{"formula": "Ni at the Σ9 (221)[1-10] symmetric tilt boundary in face-centred cubic Rh", "case": "substituting for Rh, 2.31 solute atoms per nm²", "xc": "r²SCAN", "remark": "the functionals differ on the solute's moment", "moment on the Ni solute atom [Bohr magnetons]": 0.84}